r2SCAN+rVV10 run on Cu3AsO4 in I-42m, non-spin-polarized finished: energy of formation = -0.75 eV per atom
r2SCAN+U run on AgCuRhTiO4 in P2/m finished: net moment = 0.00 μB per atom
r2SCAN run on Cs2KCr3H12 in Pmna finished: gain of a spin spiral over the lowest collinear order = 0.0 meV per magnetic atom, twist of the spin spiral = 0 ° per nm, angle from collinear of the spiral's nearest spins that turn = 0.00 °
r2SCAN run on SiO2 (silica) in C2/m finished: density = 2.83 g/cm³, energy above competing phases = 288 meV/atom, cohesive energy = 6.18 eV/atom [observed: SiO2 (amorphous, fused quartz glass): density = 2.2 g/cm³ (293 K); SiO2 (α-quartz, P3121): cohesive energy = 1857 kJ/mol (298 K, atomisation enthalpy at 25 °C)]